- amorphous SiO2 with 2.1 OSiMe3 and 2.1 OH per nm², etch step (*O)3Si(OSi(CH3)3) + HF(g) + NH3(g) → (*O)2SiF(OSi(CH3)3) + *OH + NH3(g) (HF breaking the Si-O back bond, with NH3 as the proton's relay), at the Si that starts bonded to O at 1.59, O at 1.61, O at 1.65 and O at 1.65 Å, whose 1.61 Å bond breaks, 1.45 nm² cell: rev-vdW-DF2//r²SCAN+rVV10 (remark: r2SCAN+rVV10 missed its lab check on barriers; one patch of a glass that a learned potential made; one site of one small amorphous model) barrier height ΔE‡ above the adsorbed pre-reaction complex 0.88 eV, TS energy relative to isolated reactants -0.57 eV, E(TS) − E(adsorbed products) 0.21 eV
- Si(100)-(2×1), with one Br on each dimer atom, etch step (*Si)2(*SiBr)SiBr + Cl(g) → (*Si)2SiBrCl + *SiBr• (Cl• breaking the Si-Si dimer bond), 1.18 nm² cell: rev-vdW-DF2//r²SCAN+rVV10 (remark: r2SCAN+rVV10 missed its lab check on barriers; a barrierless path may exist; semilocal DFT tends to lower or remove radicals' barriers) barrier height measured from the adsorbed state 0.30 eV, reverse activation energy from an intermediate 0.94 eV
- clean α-Al₂O₃(1-102) surface, etch step (*F)2(*O)(*OH)2AlF → the surface without it + AlF3(g) (AlF3 leaving; once the site has reacted with 3 HF), 1.22 nm² cell: r²SCAN+rVV10 (remark: not checked against measurements; it's only for a move to another site; the saddle may be that of another motion) reaction barrier height 1.95 eV, reverse activation energy from an intermediate 2.23 eV
- otherwise clean GaP(110), reaction H* + H* → H2(g) (recombinative desorption) at two top atoms that face each other across a trough (Ga-H and P-H), 1.25 nm² cell: HSE06-D3(BJ)//r²SCAN+rVV10 (remark: r2SCAN+rVV10 missed its lab check on barriers) activation energy E_a 0.85 eV
- clean anatase TiO₂(101), reaction TiCl4 → TiCl3* + Cl* (dissociative adsorption), 1.16 nm² cell: RPBE//r²SCAN+rVV10 (remark: r2SCAN+rVV10 missed its lab check on barriers) intrinsic activation energy (adsorbed state to transition state) -0.28 eV, TS energy relative to isolated reactants 0.28 eV, reverse activation barrier E_a,r 0.16 eV, overall reaction barrier, taken as the largest uphill energy difference from any earlier to any later state 0.56 eV
- β-Si3N4(0001) with 6.0 F and 6.0 NH per nm², etch step (*N)2(*NH)SiF + CF4(g) → (*N)2SiF2 + *NH(CF3) (CF4 breaking the Si-N back bond (to *NH)), 1.50 nm² cell: RPBE//r²SCAN+rVV10 (remark: r2SCAN+rVV10 missed its lab check on barriers; a structure isn't fully relaxed) barrier height ΔE‡ above the adsorbed pre-reaction complex 4.80 eV, TS energy relative to isolated reactants 4.99 eV, reverse activation energy from an intermediate 1.09 eV, overall E_a (max. rise from any state to a later state) 4.99 eV
- otherwise clean Si(001)-2×1, with one Ge atom in the nearest like top site that isn't bonded to the site, reaction SiH2Cl* → SiHCl* + H* (decomposition of an adsorbed fragment; the group's H moves to a surface Si atom that is three or more bonds from its site, and its Si atom bonds to a surface Ge atom that is two bonds from its site) at the two atoms of one dimer (Si-SiH2Cl and Si-Cl), 2.36 nm² cell: rev-vdW-DF2//r²SCAN+rVV10 (remark: r2SCAN+rVV10 missed its lab check on barriers; a bare dimer is flat rather than buckled in some state; a spin crossing wasn't calculated; a structure isn't fully relaxed; the reference surface relaxed to a lower form) forward activation energy 1.12 eV
- AlN(10-10), with one NH2 on each top Al and one H on each top N, reaction N-AlMe2* + H → N-AlMe(CH2)* + H2 (hydrogen abstraction by a radical; following N-H* + AlMe3 → N-AlMe2* + CH4; the grafted Al is bonded to one N and one NH2 of the surface), 0.93 nm² cell: rev-vdW-DF2//r²SCAN+rVV10 (remark: not checked against measurements) intrinsic activation energy (adsorbed state to transition state) 0.30 eV
- clean (110) face of GaAs, reaction AsH3(g) → AsH2* + H* (dissociative adsorption; AsH2 goes to the In atom and H to the As atom) at two bonded surface atoms (bare In and bare As), 1.35 nm² cell: rev-vdW-DF2//r²SCAN+rVV10 (remark: r2SCAN+rVV10 missed its lab check on barriers) ΔE‡ (from the adsorbed state) 1.23 eV, E_TS relative to separated reactants 0.74 eV, reverse activation barrier E_a(rev) 1.30 eV
- otherwise clean Ge(111)-2×2 with adatoms, reaction I* + H* → HI(g) (recombinative desorption) at an adatom and the nearest rest atom (Ge-I and Ge-H), 1.66 nm² cell: RPBE//r²SCAN+rVV10 (remark: r2SCAN+rVV10 missed its lab check on barriers; no saddle was found) forward activation energy 1.24 eV
- clean GaN(000-1)-(2×2) surface with Ga adatoms, reaction B(C2H5)3(g) → B(C2H5)2* + C2H5* (dissociative adsorption; B(C2H5)2 goes to the N rest atom and C2H5 to the Ga adatom) at an adatom and the nearest rest atom (bare Ga and bare N), 1.05 nm² cell: r²SCAN+rVV10 (remark: this method missed its lab check on barriers) ΔE‡ (from the adsorbed state) 0.39 eV, E_TS relative to separated reactants -0.73 eV, reverse activation barrier E_a(rev) 2.44 eV, energetic span of the reaction path (largest rise from any state to a later one) 0.39 eV
- wurtzite ZnO(0001) with a bridging hydroxyl coverage of 5.6 OH/nm², reaction O-In(acac)2* + H2O → O-In(OH)(acac)* + Hacac (co-reactant's ligand exchange; following O-H* + In(acac)3 → O-In(acac)2* + Hacac; the grafted In is bonded to one O and one OH of the surface), 1.08 nm² cell: rev-vdW-DF2//r²SCAN+rVV10 (remark: r2SCAN+rVV10 missed its lab check on barriers; a lower path may exist; the polar slab has an unscreened field) highest minimum-to-saddle barrier 0.90 eV, E_TS relative to separated reactants -0.14 eV, reverse activation energy from an intermediate 0.89 eV, overall barrier height, largest energy difference between any state and a later, higher one, counting desorption 1.64 eV
- bare Co(0001), reaction OMe* → O* + CH3* (ligand's decomposition on a metal; following MeOH → OMe* + H), 0.84 nm² cell: r²SCAN+rVV10 (remark: not checked against measurements) forward activation energy 1.57 eV, reverse activation barrier E_a(rev) 1.80 eV
- Ti-terminated TiN(111) slab, bare, etch step CHF3(g) → CHF2 (on 3 Ti) + F (on 3 Ti) (CHF3 breaking its C-F bond), 0.93 nm² cell: RPBE//r²SCAN+rVV10 (remark: not checked against measurements; its electronic state is in doubt; r2SCAN+rVV10's magnetism here may be an artefact) barrier height measured from the adsorbed state 0.62 eV, transition state energy with respect to the separated reactants 0.80 eV, barrier height for the reverse reaction 3.30 eV, effective barrier, defined as the largest rise from any state to a later state 0.80 eV
- β-ZrF₄ (-111) surface, ligand transfer F* + CCl4 → Cl* + CFCl3, which hands Cl to a top Zr atom (originally bonded to 6 F), 1.80 nm² cell: HSE06-D3(BJ)//r²SCAN+rVV10 (remark: r2SCAN+rVV10 missed its lab check on barriers; a lower path may exist; the saddle may be that of another motion) barrier height measured from the adsorbed state 1.45 eV, transition state energy with respect to the separated reactants 0.91 eV, reverse reaction barrier with the products still adsorbed 1.39 eV, maximum energy climb along the path through desorption, from any state to a later one 1.45 eV
- bare Al(111), reaction N2H4 → NHNH2* + H* (dissociative adsorption), 1.10 nm² cell: rev-vdW-DF2//r²SCAN+rVV10 (remark: r2SCAN+rVV10 missed its lab check on barriers) ΔE‡ (from the adsorbed state) 0.90 eV, E_TS relative to separated reactants 0.05 eV, reverse activation barrier E_a(rev) 1.23 eV
- α-AlF3(11-20), ligand transfer F* + BCl3 → Cl* + BFCl2, which hands Cl to a top Al atom (originally bonded to 5 F), 1.39 nm² cell: rev-vdW-DF2//r²SCAN+rVV10 (remark: r2SCAN+rVV10 missed its lab check on barriers; a lower path may exist) barrier height measured from the adsorbed state 0.33 eV, transition state energy with respect to the separated reactants -0.71 eV, reverse reaction barrier with the products still adsorbed 0.04 eV, maximum energy climb along the path through desorption, from any state to a later one 0.76 eV
- clean GaAs(111)B-(2×2) surface, reaction Sb(CH3)3(g) → Sb(CH3)2* + CH3* (dissociative adsorption) at two atoms of one trimer (bare As and bare As), 1.66 nm² cell: HSE06-D3(BJ)//r²SCAN+rVV10 (remark: r2SCAN+rVV10 missed its lab check on barriers; a lower path may exist) ΔE‡ (from the adsorbed state) 2.68 eV, E_TS relative to separated reactants 1.85 eV, energetic span of the reaction path (largest rise from any state to a later one) 2.68 eV
- LiF (100), ligand transfer F* + Hhfac → hfac* + HF, which hands hfac to a top Li atom (originally bonded to 5 F), 1.18 nm² cell: r²SCAN+rVV10 (remark: this method missed its lab check on barriers; a lower path may exist; no saddle was found; the barrier may be largely the molecule's release from another site; the product has a lower form) barrier height measured from the adsorbed state 1.93 eV
- 4H-SiC(0001) fully terminated by H on the top-layer Si atoms, one per atom, reaction Si-H* + AlMe3 → Si-AlMe2* + CH4 (ligand exchange on a hydrogen-ended surface), 0.98 nm² cell: r²SCAN+rVV10 (remark: not checked against measurements; on the hexagonally stacked one of this polytype's two terraces) intrinsic activation energy (adsorbed state to transition state) 1.56 eV, TS energy relative to isolated reactants 1.17 eV, E(TS) − E(adsorbed products) 1.60 eV, largest energy rise from any state to any later state along the reaction coordinate, including product desorption 1.56 eV
- hydroxylated hexagonal La2O3(0001), with 10.0 OH per nm², reaction OH* + NH3 → NH2* + H2O (surface group's replacement), 1.20 nm² cell: rev-vdW-DF2//r²SCAN+rVV10 (remark: not checked against measurements; a higher saddle may lie on the way; a lower path may exist; the product isn't quite the equation's; the saddle covers only a later part of the step) ΔE‡ (from the adsorbed state) 1.30 eV, E_TS relative to separated reactants 0.78 eV
- ZnF₂ (110), ligand transfer F* + Hacac → acac* + HF, which hands acac to a top Zn atom (originally bonded to 5 F), 1.65 nm² cell: rev-vdW-DF2//r²SCAN+rVV10 (remark: r2SCAN+rVV10 missed its lab check on barriers; a lower path may exist) barrier height measured from the adsorbed state 0.98 eV, transition state energy with respect to the separated reactants -0.48 eV, reverse reaction barrier with the products still adsorbed 0.08 eV
- fluorinated m-HfO₂(-111) with 18.3 F/nm², ligand transfer F* + CH3COOH → CH3COO* + HF, which hands CH3COO to a top Hf atom (originally bonded to 5 F and 3 O), 1.31 nm² cell: r²SCAN+rVV10 (remark: this method missed its lab check on barriers; a lower path may exist; other bonds change too; the saddle may be that of another motion; the starting site has a lower form; the surface is metastable, as it has a lower form) barrier height measured from the adsorbed state 1.67 eV, transition state energy with respect to the separated reactants 0.17 eV, reverse reaction barrier with the products still adsorbed 0.85 eV
- vitreous Ta₂O₅, reaction Ta-O + H2S → Ta-SH + H-O of one molecule with one Ta-O bond, at one 1.94 Å bond picked for a low product, with the attacked Ta bonded to 6 O, and the leaving O to 2 Ta at an angle of 133° to the bond: r²SCAN+rVV10 (remark: barely checked against measurements; a learned potential made the glass; other bonds change too; probably about 0.2 eV too low, to judge by coupled cluster on molecules; the search is unsure in glasses with a metal; includes the molecule's move from another atom, where it may react more easily; the attacked bond doesn't fully break; a higher saddle may lie on the way) barrier to reaction from the molecule's energetically most favourable state beside the bond 3.58 eV